DFT results

Within DFT-PBE, Pd2GeSi (Pmc21) is found to have a DOS within ~0.4 eV of E_F of 0.281 states/eV per atom.
trigonal MoWN₂ (P-3m1, trigonal) ((1+1) SL) was studied in SCAN (remark: doubtful: it includes the strain energy of another functional's geometry), where its ΔH_f equals -0.32 eV per atom.
triclinic TaNbMo₂As₄ (P-1, triclinic) ((2+2) SL) was studied in TPSS (remark: doubtful: it includes the strain energy of another functional's geometry), where its ΔH_f equals -0.39 eV per atom.
Within DFT-PBEsol, GaAlSbAs (Cm) (2 + 2 superlattice) is found to have an average distance between As and its 4 nearest neighbours of 2.483 Å and an average distance between Sb and its 4 nearest neighbours of 2.639 Å.
hexagonal Fe₂SbTe (P-6m2, hexagonal) was studied in hybrid DFT (HSE06), where its calculated band gap equals 0.00 eV.
Within DFT-PBEsol, trigonal Al₄SbAs₃ (P3m1, trigonal) is found to have a K_0 of 66 GPa.
Within PBE0+D3(BJ)-ATM, a freestanding sheet of InGaTe₂ (two stacked monolayers, same orientation, tellurium over hollow sites) is found to have a calculated band gap of 2.07 eV.
Within HSEsol, a freestanding sheet of In₂S₃ (bilayer, parallel stacking, S over S) is found to have a calculated minimum vertical band gap of 1.810 eV.
Within vdW-DF, a freestanding sheet of WSSe (bilayer, 180° twist, Se on top of S) (remark: doubtful) is found to have an electron affinity χ of 5.22 eV.
monoclinic InZnSiN₃ (Cc, monoclinic) was studied in HSE06@PBE, where its calculated band gap equals 2.84 eV.
Sc2ZrAs2S2 (Pmmm) was studied in MACE-MPA-0 (machine-learned potential), where its ΔH_f equals -1.30 eV per atom.
trigonal CdHgZn₂Te₄ (P3m1, trigonal) ((1+1) SL) was studied in HSE06@PBE, where its calculated band gap equals 1.13 eV.